First-principles data

G0W0@ωB97X-D3(BJ)//ωB97X-D3(BJ) predicts that gaseous PdBr (name: palladium monobromide) (remark: not checked against measurements) has an IE of occupied level 1, numbered from the top with degenerate levels merged of 9.3 eV, an IE of occupied level 2, numbered from the top with degenerate levels merged of 9.8 eV, an IE of occupied level 3, numbered from the top with degenerate levels merged of 10.4 eV, an IE of occupied level 4, numbered from the top with degenerate levels merged of 11.0 eV, an IE of occupied level 5, numbered from the top with degenerate levels merged of 11.2 eV and an IE of occupied level 6, numbered from the top with degenerate levels merged of 11.5 eV.
PW6B95-D3(BJ)//ωB97X-D3(BJ) gives the protolytic cleavage of a ligand from MoI4 by (CH3)2NNH2 yielding Mo(CH3N(CH3)NH)I3 and HI in the gas phase (remark: the same calculation in ωB97M-V missed its lab check on transition metals' reaction enthalpies) a molar reaction enthalpy ΔrH at T = 298 K of -2.3 kJ/mol.